* amorphous In-Ga-Zn-O (In:Ga:Zn = 2:2:1), Zn atom (bonded to 4 O; 2.69 Å from the defect) at interstitial H (charge -1; as a hydroxyl; nearest metals Zn at 2.2 Å, In at 2.5 Å, In at 2.6 Å, Ga at 2.7 Å and Zn at 2.7 Å): HSE06 on r²SCAN geometries (remark: such values missed their lab check; a learned potential made the glass; metals trap two of the electrons, and in HSE06 such forms are almost never as stable as charge +1; includes a lasting rearrangement of the glass) C_Q (e²qQ/h) of ⁶⁷Zn 17.3 MHz
* Y/Nb co-substituted Pca2₁ ZrO2 (Y on 6.25% of cation sites, Nb on 6.25% of cation sites), (001) film at -2% biaxial strain, one quasi-random Zr28Y2Nb2O64 cell, uniform polarization reversal with the polar and spacer layers swapping roles: LDA (remark: not checked against measurements) polarization switching barrier 32.4 meV per formula unit, relative energy of the reversed state (initial state = 0, dopants not redistributed) -1.3 meV per formula unit, switched charge density along c divided by two (Ps) 61.5 μC/cm²